Relaxed structures from a DFT study of these cases:
- a layer of atomic F on the Si-terminated TaSi2(10-12) surface; 9.8 F atoms/nm²
- subsurface interstitial F under the Si-terminated TaSi2(10-12) surface
- inward diffusion of F at the Si-terminated TaSi2(10-12) surface
- outward diffusion of F at the Si-terminated TaSi2(10-12) surface
- the transition state for diffusion of F into the Si-terminated TaSi2(10-12) surface

They can include metastable forms, forms that only their symmetry keeps from distorting, and reference structures, such as a clean host or a free molecule. Many lattices were held, and may come from another functional. Learned potentials proposed many of the starting structures, and made any amorphous part.

A slab (10 F, 52 Si and 24 Ta atoms), relaxed in rev-vdW-DF2 with the first 24 atoms held:
86
Lattice="9.6002 0 0 0 10.607 0 0 0 23.9" pbc="T T F"
Si 1.147 6.573 5.538
Si 5.947 6.573 5.538
Si 3.547 10.157 5.5
Si 8.347 10.157 5.5
Si 2.4 2.47 5.988
Si 7.2 2.47 5.988
Si 3.654 5.536 6.361
Si 8.454 5.536 6.361
Ta 1.2 9.047 6.38
Ta 6 9.047 6.38
Ta 0 1.433 6.81
Ta 4.8 1.433 6.81
Ta 1.2 4.425 7.24
Ta 6 4.425 7.24
Si 3.654 7.937 7.259
Si 8.454 7.937 7.259
Si 2.4 0.395 7.632
Si 7.2 0.395 7.632
Si 3.547 3.315 8.12
Si 8.347 3.315 8.12
Si 1.147 6.899 8.082
Si 5.947 6.899 8.082
Si 0 9.819 8.569
Si 4.8 9.819 8.569
Si 1.26 2.281 8.915
Si 6.054 2.268 8.921
Ta 3.591 5.783 8.984
Ta 8.395 5.785 8.995
Ta 2.378 8.78 9.416
Ta 7.192 8.759 9.429
Ta 3.615 1.17 9.818
Ta 8.399 1.164 9.836
Si 1.228 4.704 9.828
Si 6.047 4.672 9.822
Si 4.797 7.735 10.223
Si 9.598 7.739 10.267
Si 1.144 0.103 10.663
Si 5.962 0.06 10.695
Si 3.52 3.641 10.695
Si 8.331 3.649 10.695
Si 2.402 6.578 11.14
Si 7.191 6.556 11.169
Ta 5.986 2.537 11.545
Ta 1.165 2.588 11.52
Si 3.681 9.648 11.491
Si 8.484 9.608 11.559
Ta 4.792 5.505 11.966
Ta 9.575 5.531 12.036
Si 3.666 1.454 12.435
Si 8.454 1.451 12.44
Ta 5.981 8.478 12.416
Ta 1.3 8.634 12.372
Si 7.185 4.428 12.825
Si 2.405 4.451 12.87
Si 5.978 0.319 13.208
Si 1.141 0.471 13.187
Si 3.633 7.376 13.342
Si 8.061 7.339 13.492
F 1.039 6.9 13.561
Si 0.052 3.305 13.79
Si 4.781 3.293 13.771
Ta 3.544 9.862 14.027
Ta 8.39 9.882 14.121
Si 6.013 6.261 14.191
Ta 7.14 2.223 14.535
Ta 2.394 2.255 14.561
Ta 8.36 5.092 14.975
Ta 3.645 5.234 15.007
Si 1.219 9.532 15.123
Si 4.864 1.156 15.309
Si 1.207 6.194 15.289
Si 4.877 7.995 15.407
Si 0.021 1.237 15.555
Si 9.052 7.816 15.719
Si 6.395 9.774 15.919
Si 1.201 3.981 16.063
F 3.748 1.843 16.475
Si 6.469 3.568 16.647
F 4.043 6.974 16.557
F 4.95 4.392 16.68
F 7.394 4.999 16.987
F 9.548 1.124 17.193
F 8.657 7.817 17.301
F 6.524 9.973 17.529
F 1.05 3.852 17.685
F 6.423 2.956 18.129

A slab (10 F, 52 Si and 24 Ta atoms), relaxed in rev-vdW-DF2 with the first 24 atoms held:
86
Lattice="9.6002 0 0 0 10.607 0 0 0 23.9" pbc="T T F"
Si 1.147 6.573 5.538
Si 5.947 6.573 5.538
Si 3.547 10.157 5.5
Si 8.347 10.157 5.5
Si 2.4 2.47 5.988
Si 7.2 2.47 5.988
Si 3.654 5.536 6.361
Si 8.454 5.536 6.361
Ta 1.2 9.047 6.38
Ta 6 9.047 6.38
Ta 0 1.433 6.81
Ta 4.8 1.433 6.81
Ta 1.2 4.425 7.24
Ta 6 4.425 7.24
Si 3.654 7.937 7.259
Si 8.454 7.937 7.259
Si 2.4 0.395 7.632
Si 7.2 0.395 7.632
Si 3.547 3.315 8.12
Si 8.347 3.315 8.12
Si 1.147 6.899 8.082
Si 5.947 6.899 8.082
Si 0 9.819 8.569
Si 4.8 9.819 8.569
Si 1.261 2.281 8.923
Si 6.056 2.272 8.924
Ta 3.584 5.788 8.984
Ta 8.387 5.792 8.988
Ta 2.391 8.761 9.418
Ta 7.193 8.765 9.426
Ta 3.609 1.167 9.825
Ta 8.402 1.162 9.834
Si 1.238 4.696 9.828
Si 6.046 4.678 9.828
Si 4.801 7.733 10.237
Si 0.003 7.746 10.258
Si 1.16 0.07 10.635
Si 5.952 0.066 10.692
Si 3.529 3.648 10.671
Si 8.334 3.66 10.699
Si 2.382 6.576 11.168
Si 7.203 6.563 11.186
Ta 5.994 2.552 11.544
Si 3.68 9.629 11.519
Ta 1.172 2.568 11.555
Si 8.463 9.625 11.56
Ta 4.782 5.514 11.982
Ta 9.591 5.552 12.002
Si 3.674 1.448 12.425
Si 8.451 1.45 12.439
Ta 6.01 8.492 12.405
Ta 1.235 8.535 12.458
Si 2.398 4.484 12.813
Si 7.207 4.448 12.865
Si 1.09 0.442 13.048
Si 5.986 0.331 13.21
Si 3.506 7.398 13.344
Si 8.298 7.429 13.361
Si 4.796 3.284 13.771
Si 9.59 3.293 13.83
Si 6.114 6.349 14.104
Ta 3.624 9.912 14.059
Ta 8.422 9.911 14.147
Si 1.22 6.393 14.23
Ta 2.361 2.205 14.517
Ta 7.151 2.223 14.533
Ta 3.717 5.269 14.917
Ta 8.431 5.283 14.984
Si 1.352 10.271 15.219
Si 4.844 1.216 15.313
Si 4.811 7.912 15.315
Si 1.452 4.331 15.609
Si 9.506 7.999 15.567
Si 9.427 1.476 15.72
Si 6.291 9.826 15.798
F 3.982 6.913 16.507
F 8.453 6.952 16.469
F 3.859 1.837 16.576
Si 6.375 3.487 16.629
F 4.88 4.357 16.629
F 0.2 4.547 16.755
F 7.246 4.926 16.864
F 0.889 8.196 16.884
F 9.476 1.539 17.358
F 6.339 9.892 17.434
F 6.313 2.94 18.136

A slab (10 F, 52 Si and 24 Ta atoms), relaxed in rev-vdW-DF2 with the first 24 atoms held:
86
Lattice="9.6002 0 0 0 10.607 0 0 0 23.9" pbc="T T F"
Si 1.147 6.573 5.538
Si 5.947 6.573 5.538
Si 3.547 10.157 5.5
Si 8.347 10.157 5.5
Si 2.4 2.47 5.988
Si 7.2 2.47 5.988
Si 3.654 5.536 6.361
Si 8.454 5.536 6.361
Ta 1.2 9.047 6.38
Ta 6 9.047 6.38
Ta 0 1.433 6.81
Ta 4.8 1.433 6.81
Ta 1.2 4.425 7.24
Ta 6 4.425 7.24
Si 3.654 7.937 7.259
Si 8.454 7.937 7.259
Si 2.4 0.395 7.632
Si 7.2 0.395 7.632
Si 3.547 3.315 8.12
Si 8.347 3.315 8.12
Si 1.147 6.899 8.082
Si 5.947 6.899 8.082
Si 0 9.819 8.569
Si 4.8 9.819 8.569
Si 1.249 2.276 8.937
Si 6.052 2.265 8.924
Ta 3.59 5.782 8.983
Ta 8.396 5.781 8.991
Ta 2.374 8.78 9.407
Ta 7.189 8.761 9.42
Ta 3.612 1.174 9.813
Ta 8.396 1.169 9.837
Si 1.241 4.69 9.83
Si 6.044 4.659 9.823
Si 4.791 7.739 10.213
Si 9.594 7.748 10.241
Si 1.148 0.102 10.685
Si 5.956 0.06 10.694
Si 3.531 3.648 10.697
Si 8.325 3.654 10.712
Si 2.406 6.583 11.147
Si 7.187 6.545 11.155
Si 3.668 9.643 11.484
Si 8.479 9.626 11.537
Ta 6 2.528 11.551
Ta 1.175 2.586 11.584
Ta 4.807 5.528 11.974
Ta 9.593 5.533 12.001
Si 3.683 1.448 12.416
Si 8.434 1.437 12.444
Ta 5.978 8.479 12.387
Ta 1.258 8.594 12.375
Si 7.176 4.421 12.869
Si 2.45 4.477 12.866
Si 5.955 0.298 13.216
Si 1.143 0.43 13.243
Si 3.638 7.407 13.317
Si 8.166 7.391 13.312
F 1.088 6.788 13.63
Si 4.826 3.287 13.81
Si 9.591 3.344 13.853
Ta 3.492 9.886 14.007
Ta 8.428 9.869 14.11
Si 6.091 6.371 14.166
Ta 2.428 2.269 14.479
Ta 7.146 2.138 14.59
Ta 3.757 5.293 14.99
Ta 8.349 5.265 14.962
Si 1.212 9.304 15.131
Si 4.793 1.186 15.312
Si 5.028 8.22 15.34
Si 1.368 6.587 15.419
Si 0.045 1.224 15.48
Si 1.345 4.24 15.759
Si 8.738 7.789 15.775
Si 6.557 10.024 15.984
F 4.288 7.118 16.493
F 3.798 1.853 16.556
Si 6.501 3.533 16.679
F 5.013 4.425 16.685
F 7.463 4.951 16.959
F 0.196 1.115 17.107
F 0.665 4.025 17.244
F 8.729 8.01 17.398
F 6.726 10.159 17.593
F 6.426 2.991 18.188

A slab (10 F, 52 Si and 24 Ta atoms), relaxed in rev-vdW-DF2 with the first 24 atoms held:
86
Lattice="9.6002 0 0 0 10.607 0 0 0 23.9" pbc="T T F"
Si 1.147 6.573 5.538
Si 5.947 6.573 5.538
Si 3.547 10.157 5.5
Si 8.347 10.157 5.5
Si 2.4 2.47 5.988
Si 7.2 2.47 5.988
Si 3.654 5.536 6.361
Si 8.454 5.536 6.361
Ta 1.2 9.047 6.38
Ta 6 9.047 6.38
Ta 0 1.433 6.81
Ta 4.8 1.433 6.81
Ta 1.2 4.425 7.24
Ta 6 4.425 7.24
Si 3.654 7.937 7.259
Si 8.454 7.937 7.259
Si 2.4 0.395 7.632
Si 7.2 0.395 7.632
Si 3.547 3.315 8.12
Si 8.347 3.315 8.12
Si 1.147 6.899 8.082
Si 5.947 6.899 8.082
Si 0 9.819 8.569
Si 4.8 9.819 8.569
Si 1.261 2.281 8.923
Si 6.056 2.272 8.924
Ta 3.584 5.788 8.984
Ta 8.387 5.792 8.988
Ta 2.392 8.761 9.419
Ta 7.192 8.765 9.426
Ta 3.61 1.167 9.825
Ta 8.401 1.162 9.834
Si 1.238 4.696 9.828
Si 6.046 4.678 9.828
Si 4.801 7.733 10.237
Si 0.003 7.745 10.256
Si 1.16 0.07 10.634
Si 5.953 0.066 10.692
Si 3.529 3.649 10.672
Si 8.333 3.66 10.7
Si 2.383 6.575 11.167
Si 7.204 6.562 11.186
Ta 5.993 2.553 11.545
Si 3.681 9.628 11.521
Ta 1.173 2.568 11.558
Si 8.461 9.624 11.559
Ta 4.782 5.516 11.981
Ta 9.591 5.552 12.002
Si 3.674 1.447 12.424
Si 8.451 1.449 12.439
Ta 6.01 8.491 12.406
Ta 1.235 8.534 12.456
Si 2.399 4.486 12.814
Si 7.204 4.447 12.866
Si 1.087 0.438 13.045
Si 5.983 0.331 13.208
Si 3.502 7.397 13.345
Si 8.298 7.428 13.362
Si 4.794 3.281 13.778
Si 9.585 3.297 13.827
Si 6.114 6.349 14.108
Ta 3.625 9.914 14.064
Ta 8.425 9.909 14.145
Si 1.218 6.394 14.233
Ta 2.355 2.205 14.507
Ta 7.15 2.216 14.535
Ta 3.72 5.265 14.921
Ta 8.427 5.282 14.985
Si 1.353 10.274 15.22
Si 4.833 1.227 15.323
Si 4.806 7.916 15.31
Si 1.454 4.328 15.607
Si 9.506 7.999 15.571
Si 9.426 1.477 15.717
Si 6.295 9.856 15.785
F 3.992 6.921 16.512
F 8.452 6.952 16.47
F 3.928 1.81 16.643
Si 6.377 3.482 16.635
F 4.884 4.359 16.632
F 0.203 4.54 16.754
F 7.251 4.923 16.86
F 0.882 8.201 16.892
F 9.485 1.537 17.355
F 6.33 9.9 17.423
F 6.323 2.946 18.145

A slab (10 F, 52 Si and 24 Ta atoms), relaxed in rev-vdW-DF2 with the first 24 atoms held:
86
Lattice="9.6002 0 0 0 10.607 0 0 0 23.9" pbc="T T F"
Si 1.147 6.573 5.538
Si 5.947 6.573 5.538
Si 3.547 10.157 5.5
Si 8.347 10.157 5.5
Si 2.4 2.47 5.988
Si 7.2 2.47 5.988
Si 3.654 5.536 6.361
Si 8.454 5.536 6.361
Ta 1.2 9.047 6.38
Ta 6 9.047 6.38
Ta 0 1.433 6.81
Ta 4.8 1.433 6.81
Ta 1.2 4.425 7.24
Ta 6 4.425 7.24
Si 3.654 7.937 7.259
Si 8.454 7.937 7.259
Si 2.4 0.395 7.632
Si 7.2 0.395 7.632
Si 3.547 3.315 8.12
Si 8.347 3.315 8.12
Si 1.147 6.899 8.082
Si 5.947 6.899 8.082
Si 0 9.819 8.569
Si 4.8 9.819 8.569
Si 1.258 2.252 8.901
Si 6.068 2.261 8.921
Ta 3.591 5.794 8.975
Ta 8.383 5.793 8.976
Ta 2.401 8.761 9.403
Ta 7.187 8.784 9.426
Ta 3.592 1.147 9.844
Ta 8.411 1.176 9.837
Si 1.246 4.665 9.825
Si 6.04 4.675 9.813
Si 4.789 7.771 10.246
Si 9.594 7.756 10.209
Si 1.154 0.029 10.721
Si 5.91 0.046 10.725
Si 3.552 3.63 10.665
Si 8.336 3.676 10.675
Si 2.376 6.574 11.133
Si 7.175 6.591 11.154
Ta 5.968 2.544 11.533
Ta 1.212 2.557 11.479
Si 3.57 9.631 11.647
Si 8.459 9.629 11.573
Ta 4.796 5.534 11.952
Ta 9.596 5.585 11.996
Si 8.308 1.517 12.388
Ta 1.154 8.44 12.429
Si 3.525 1.416 12.482
Ta 5.988 8.514 12.451
Si 2.415 4.528 12.734
Si 7.173 4.464 12.802
Si 5.94 0.37 13.223
Si 3.517 7.392 13.273
Si 8.253 7.423 13.319
F 0.574 0.451 13.537
Si 0.01 3.313 13.593
Si 4.803 3.29 13.733
Ta 8.456 9.857 14.147
Si 1.267 6.226 14.247
Si 6.092 6.346 14.152
Ta 3.623 9.932 14.279
Ta 2.383 2.489 14.521
Ta 7.147 2.284 14.553
Ta 8.417 5.129 14.925
Ta 3.653 5.206 14.917
Si 1.318 8.583 15.051
Si 1.259 0.297 15.256
Si 4.64 7.83 15.353
Si 4.846 1.343 15.488
Si 6.316 9.972 15.659
Si 8.8 7.703 15.774
Si 9.485 2.301 15.922
Si 1.262 4.445 15.973
F 3.855 6.802 16.543
Si 6.471 3.624 16.647
F 4.96 4.437 16.646
F 7.4 5.057 16.912
F 4.317 1.726 17.013
F 6.293 9.796 17.286
F 8.463 7.838 17.36
F 9.511 2.015 17.537
F 1.431 4.991 17.508
F 6.504 3.089 18.156

A slab (10 F, 52 Si and 24 Ta atoms), relaxed in rev-vdW-DF2 with the first 24 atoms held:
86
Lattice="9.6002 0 0 0 10.607 0 0 0 23.9" pbc="T T F"
Si 1.147 6.573 5.538
Si 5.947 6.573 5.538
Si 3.547 10.157 5.5
Si 8.347 10.157 5.5
Si 2.4 2.47 5.988
Si 7.2 2.47 5.988
Si 3.654 5.536 6.361
Si 8.454 5.536 6.361
Ta 1.2 9.047 6.38
Ta 6 9.047 6.38
Ta 0 1.433 6.81
Ta 4.8 1.433 6.81
Ta 1.2 4.425 7.24
Ta 6 4.425 7.24
Si 3.654 7.937 7.259
Si 8.454 7.937 7.259
Si 2.4 0.395 7.632
Si 7.2 0.395 7.632
Si 3.547 3.315 8.12
Si 8.347 3.315 8.12
Si 1.147 6.899 8.082
Si 5.947 6.899 8.082
Si 0 9.819 8.569
Si 4.8 9.819 8.569
Si 1.261 2.289 8.917
Si 6.064 2.268 8.928
Ta 3.584 5.791 8.99
Ta 8.377 5.792 8.984
Ta 2.404 8.743 9.4
Ta 7.199 8.785 9.428
Ta 3.599 1.154 9.837
Ta 8.414 1.182 9.834
Si 1.237 4.693 9.829
Si 6.034 4.683 9.825
Si 9.599 7.733 10.246
Si 4.803 7.753 10.255
Si 1.144 0.011 10.601
Si 5.947 0.061 10.694
Si 3.518 3.646 10.665
Si 8.334 3.676 10.685
Si 2.366 6.573 11.161
Si 7.182 6.576 11.178
Ta 1.188 2.519 11.532
Ta 5.983 2.553 11.551
Si 3.587 9.62 11.591
Si 8.511 9.66 11.57
Ta 4.773 5.531 11.98
Ta 9.587 5.564 12.017
Si 3.745 1.411 12.431
Si 8.304 1.502 12.415
Ta 1.165 8.5 12.441
Ta 6.004 8.514 12.45
Si 2.4 4.453 12.779
Si 7.169 4.464 12.847
F 1.189 0.889 12.952
Si 5.984 0.384 13.209
Si 3.447 7.392 13.333
Si 8.237 7.38 13.404
Si 9.575 3.31 13.705
Si 4.793 3.262 13.791
Si 6.067 6.339 14.136
Ta 8.296 9.882 14.115
Ta 3.736 9.89 14.158
Si 1.233 6.291 14.295
Ta 2.3 2.169 14.369
Ta 7.159 2.276 14.699
Ta 3.659 5.213 14.883
Si 1.288 9.72 14.924
Ta 8.433 5.146 14.967
Si 9.593 1.202 15.294
Si 4.637 7.812 15.34
Si 4.722 1.327 15.513
Si 9.428 7.903 15.475
Si 6.216 9.909 15.659
Si 1.392 4.336 15.893
Si 9.038 3.025 16.572
F 3.844 6.878 16.556
Si 6.256 3.71 16.656
F 4.696 4.41 16.657
F 7.05 5.247 16.803
F 9.003 7.395 16.981
F 4.3 1.609 17.086
F 6.214 9.748 17.291
F 1.603 4.901 17.436
F 8.979 2.943 18.185
F 6.273 3.292 18.202

A slab (10 F, 52 Si and 24 Ta atoms), relaxed in rev-vdW-DF2 with the first 24 atoms held:
86
Lattice="9.6002 0 0 0 10.607 0 0 0 23.9" pbc="T T F"
Si 1.147 6.573 5.538
Si 5.947 6.573 5.538
Si 3.547 10.157 5.5
Si 8.347 10.157 5.5
Si 2.4 2.47 5.988
Si 7.2 2.47 5.988
Si 3.654 5.536 6.361
Si 8.454 5.536 6.361
Ta 1.2 9.047 6.38
Ta 6 9.047 6.38
Ta 0 1.433 6.81
Ta 4.8 1.433 6.81
Ta 1.2 4.425 7.24
Ta 6 4.425 7.24
Si 3.654 7.937 7.259
Si 8.454 7.937 7.259
Si 2.4 0.395 7.632
Si 7.2 0.395 7.632
Si 3.547 3.315 8.12
Si 8.347 3.315 8.12
Si 1.147 6.899 8.082
Si 5.947 6.899 8.082
Si 0 9.819 8.569
Si 4.8 9.819 8.569
Si 1.259 2.255 8.904
Si 6.069 2.259 8.918
Ta 3.588 5.794 8.978
Ta 8.386 5.794 8.976
Ta 2.4 8.76 9.401
Ta 7.187 8.786 9.426
Ta 3.59 1.146 9.845
Ta 8.41 1.175 9.84
Si 1.246 4.667 9.83
Si 6.045 4.676 9.814
Si 4.786 7.771 10.245
Si 9.594 7.754 10.22
Si 1.156 0.032 10.692
Si 5.897 0.044 10.727
Si 3.545 3.629 10.665
Si 8.345 3.677 10.669
Si 2.379 6.587 11.144
Si 7.182 6.587 11.153
Ta 1.209 2.549 11.48
Ta 5.965 2.542 11.526
Si 3.568 9.646 11.633
Si 8.445 9.628 11.58
Ta 4.796 5.531 11.948
Ta 9.597 5.581 12.006
Si 8.31 1.535 12.381
Ta 1.15 8.462 12.444
Ta 5.985 8.505 12.443
Si 3.527 1.438 12.511
Si 2.414 4.51 12.749
Si 7.199 4.455 12.794
Si 5.974 0.352 13.242
Si 3.541 7.396 13.292
Si 8.252 7.425 13.327
F 0.558 0.413 13.452
Si 0.076 3.301 13.637
Si 4.827 3.334 13.698
Si 6.109 6.32 14.116
Si 1.28 6.253 14.238
Ta 3.631 9.893 14.237
Ta 8.423 9.854 14.167
Ta 7.158 2.3 14.541
Ta 2.478 2.567 14.68
Ta 8.431 5.128 14.924
Ta 3.655 5.249 14.917
Si 1.292 0.318 15.107
Si 1.32 8.594 15.088
Si 4.909 1.266 15.342
Si 4.795 7.842 15.347
Si 8.799 7.694 15.794
Si 6.265 9.776 15.77
Si 9.474 2.18 15.925
Si 1.205 4.481 15.988
F 3.802 2.041 16.499
F 3.918 6.844 16.515
Si 6.453 3.629 16.612
F 4.956 4.47 16.618
F 7.398 5.029 16.935
F 8.446 7.848 17.378
F 6.287 9.866 17.404
F 9.502 1.929 17.543
F 1.459 5.027 17.513
F 6.385 3.026 18.098
